First-principles data

## ordered TiGa0.25Al0.75 in Pmmm, no. 47
optB86b-vdW results
remark: doubtful: it includes the strain energy of another functional's geometry
formation energy: -0.4 eV/atom

## Al3Ge2 in P4/mbm, no. 127
PBE results
formation energy: 0.2 eV/atom

## Ti2NbN3 in Cmcm, no. 63
LDA results
remark: doubtful: it includes the strain energy of another functional's geometry
formation energy: -1.9 eV/atom

## HfNbN2 in P4/mmm, no. 123
PBEsol results
formation energy: -1.6 eV/atom

## In3Ga2AlSb6 in P3m1, no. 156
PET-OMat-S+D3(BJ) (machine-learned potential) results
formation energy: 0.0 eV/atom

## W3MoTe8 in Pm
r2SCAN results
remark: doubtful: it includes the strain energy of another functional's geometry
formation energy: -0.1 eV/atom

## ordered Ba0.75Ca0.25Br2 in Pm-3m, no. 221
r2SCAN results
formation energy: -2.6 eV/atom

## TiSiC2 in P3m1, no. 156
PBEsol results
formation energy: -0.1 eV/atom

## CuScO2 in P-6m2, no. 187
LDA results
formation energy: -2.4 eV/atom

## RuNi6Al in P4/mmm, no. 123
PBE results
formation energy: -0.2 eV/atom

## FeCoB2 in P21/m
MACE-MPA-0 (machine-learned potential) results
formation energy: -0.4 eV/atom

## ordered W0.5Mo0.5PI in Pmc21, no. 26
r2SCAN+D3(BJ) results
formation energy: 0.0 eV/atom

## anhydrite (CaSO4) in Cmcm, no. 63
r2SCAN+rVV10 results
remark: doubtful: it includes the strain energy of another functional's geometry
formation energy: -2.5 eV/atom
experiment: formation enthalpy = -1434.5 kJ/mol, or -2.4779 eV/atom (anhydrite, 298 K)

## ordered ZnTe0.5S0.5 in Cm, no. 8
rev-vdW-DF2 results
remark: doubtful: it includes the strain energy of another functional's geometry
formation energy: -0.6 eV/atom

## Cd8STe7 in Pmmm
PET-OMAD-S (machine-learned potential) results
formation energy: -0.3 eV/atom

## AsGaSe2Te in R3m
r2SCAN+D3(BJ)-ATM results
formation energy: -0.3 eV/atom